InZnLa₂ [#25] was studied in DFT-r2SCAN, where its shortest Zn–In distance equals 3.26 Å, its shortest La–In distance equals 3.29 Å and its shortest La–Zn distance equals 3.30 Å. Within r2SCAN+U, Cr₃Cu₃Li₄Sb₂O₁₆ [#8] is found to have an atomic volume of 10.0 Å³/atom. Sn₃Zr₅Se [#193] was studied in DFT-r2SCAN, where its real part of the dielectric constant at a wavelength of 633 nm equals 3.8 and its imaginary relative permittivity (2nk) at 633 nm equals 19. Within DFT-r2SCAN, Zn₅Ni₆Fe [#65] is found to have a calculated band gap of 0.00 eV. Zn₂IrNi₆ [#12] was studied in DFT-r2SCAN, where its mean Bader effective charge Q_B of Ni equals -0.02 e, its mean Bader effective charge Q_B of Ir equals -0.42 e and its mean Bader effective charge Q_B of Zn equals 0.28 e. Within DFT-HSE06, PdLi₂H₄ [#139] is found to have a calculated band gap of 2.38 eV. Within r2SCAN+rVV10 shifted to the HSE06 gap, RuGa₂Br₈ [#12] is found to have an E_onset (direct absorption, α = 1/μm) of 3.02 eV, a calculated absorption threshold measured from the band-gap energy of 0.25 eV, an E_onset (direct absorption, α = 10/μm) of 4.13 eV, a direct contribution to the absorption coefficient at 589 nm of 0.00 per μm and a theoretical maximum power conversion efficiency of a 0.5 μm thick solar cell from direct absorption of 3.7 %. NdLa₂Rb₃Te₆ [#12] was studied in r2SCAN+rVV10 shifted to the HSE06 gap, where its n(0) equals 2.43, its optical permittivity ε_opt equals 5.91, its real refractive index (589 nm) equals 2.72, its birefringence Δn at long wavelengths equals 0.152, its birefringence at 589 nm equals 0.264 and its E_onset (direct absorption, α = 1/μm) equals 2.71 eV. MnLaPoO₆ [#15] was studied in r2SCAN+U shifted to the HSE06 gap, where its refractive index at 26° from [001] at a wavelength of 589 nm equals 2.12, its principal refractive index at 589 nm (28° from a) equals 2.19 and its b-axis refractive index at 589 nm equals 2.31. Sc₃AsP₂ [#164] was studied in DFT-r2SCAN, where its imaginary part of the interband dielectric function at 0.5 eV equals 3.0, its imaginary part of the interband dielectric function at 0.75 eV equals 0.54, its imaginary part of the interband dielectric function at 1 eV equals 5.2, its imaginary part of the interband dielectric function at 1.25 eV equals 16, its imaginary part of the interband dielectric function at 1.5 eV equals 15 and its imaginary part of the interband dielectric function at 2 eV equals 13. Within DFT-HSE06, Li₂KAsO₄ [#121] is found to have a calculated band gap of 6.22 eV. Ga₆IrBa₂ [#164] was studied in DFT-r2SCAN, where its absorption cross section per unit volume of a small sphere in water from 400 to 700 nm equals 21 μm²/μm³ and its absorption cross section per unit volume of a small sphere in water from 700 to 1350 nm equals 5.5 μm²/μm³.